WHfSi2 (Pmc21, no. 26)
functional: DFT-r2SCAN
formation enthalpy: -0.31 eV atom⁻¹

beta-TaNO (P21/c), -1.2% uniaxial strain along [001]
functional: CHGNet 0.3.0 (machine-learned potential)
strain energy: 1.074 meV/atom
uniaxial tensile stress (negative in compression): -2.734 GPa

rock-salt CaSe (Fm-3m), -1.2% uniaxial strain along [111]
functional: DFT (LDA)
average volume per atom: 24.5 Å^3/atom

ScSn2TaO6 (Amm2, no. 38)
functional: DFT-r2SCAN
reciprocal of the direction-averaged inverse hole effective mass: 0.599 mₑ

MgCd4ZnTe6 (Cm, no. 8)
functional: HSE06@PBE
calculated direct band gap: 1.644 eV

cubic CsHgCl3, +0.75% strain applied along the [110] axis
functional: MACE-MPA-0 (machine-learned potential)
min. optical phonon freq. at Γ (imag. as negative): 35.51 cm⁻¹

Al3BN4 (P-43m)
functional: r2SCAN+D3(BJ)
average volume per atom: 9.2 Å^3/atom

NaLiCrO4 (Cmcm, no. 63), shear strain of +2.25% between the [001] and [100] directions
functional: DFT-HSE06
calculated band gap: 3.96 eV

ordered W0.75Mo0.25O3 (P4mm, no. 99), (001)-plane biaxial strain: +1.6%
functional: DFT-PBE
(001) out-of-plane strain: -1.542 %

VTaO4 (P-4m2, no. 115)
functional: DFT-PBEsol
formation enthalpy: -2.49 eV atom⁻¹

GaAl5Sb3As3 (P3m1)
functional: PET-OMat-S (machine-learned potential)
arithmetic mean of the Voigt and Reuss shear moduli: 32.00 GPa
Young's modulus (Voigt–Reuss–Hill average): 80.40 GPa
elastic modulus C11: 101.3 GPa
elastic modulus C12: 33.54 GPa
elastic modulus C13: 27.98 GPa
elastic modulus C33: 113.1 GPa

HfSnO4 (Cmmm, no. 65)
functional: LAK
remark: doubtful: it includes the strain energy of another functional's geometry
formation enthalpy: -2.98 eV atom⁻¹